DFT results

Compound & Symmetry & Case & Theory & Distance between the Ga-N neighbours that the load stretches most (at 0% shear strain) [Å] & Distance between the Ga-N neighbours that the load stretches most (at 1.4% shear strain) [Å] & Distance between the Ga-N neighbours that the load stretches most (at 3.5% shear strain) [Å] & Distance between the Ga-N neighbours that the load stretches most (at 7% shear strain) [Å] & Distance between the Ga-N neighbours that the load stretches most (at 10.5% shear strain) [Å] & Distance between the Ga-N neighbours that the load stretches most (at 14% shear strain) [Å] \\
\hline
GaN (gallium mononitride) & P63mc, no. 186 & hexagonal wurtzite, shear plane (0001), shear direction [2-1-10], cell otherwise free to deform & r²SCAN & 1.949 & 1.951 & 1.955 & 1.962 & 1.971 & 1.981 \\